Task: estimate the r2SCAN+rVV10 result for BiZnPd5 [P4/mmm] (+2% biaxial strain parallel to (001)) (remark: doubtful).
Answer: density of states within about 0.2 eV of the Fermi energy 0.577 states/eV per atom

Task: estimate the PET-OMat-S (machine-learned potential) result for ZnSc2 [I4/mmm].
Answer: bulk modulus B_0 61 GPa

Task: estimate the rev-vdW-DF2 result for SrRuFeO6 [P312] (remark: doubtful: the run may have ended in a false, metastable or unconverged electronic or spin state).
Answer: net spin moment 0.00 μB/atom

Task: estimate the r2SCAN meta-GGA result for In2Pu [Cmmm] (+2.25% biaxial strain parallel to (100)) (remark: not the ground state; doubtful: it relaxed to a cell whose proportions differ from the given one's by over 8%).
Answer: density of states within about 0.4 eV of the Fermi energy 1.337 states/eV per atom, largest atomic spin magnetic moment 5.347 μ_B, energy relative to the unstrained structure 4.095 meV atom⁻¹ and direction-averaged in-plane stress σ_ip (positive for tension) 1.887 GPa

Task: estimate the DFT (PBEsol) result for CuAu-I ordered In0.5Ga0.5As [P-4m2].
Answer: volume 25.5 Å^3/atom

Q: What does EAM (force field) give for Cu3Ag5 [P4/mmm]?
A: The lowest optical phonon frequency at Γ (imaginary shown as negative) is 50.54 cm⁻¹.

Task: estimate the PET-OMat-S (machine-learned potential) result for CrHf3Ta2N6 [C2/m].
Answer: volume 11.2 Å^3/atom

Q: What does SCAN give for HgBe3Se4 [P-43m]?
A: The average electron effective mass is 0.16 m_0.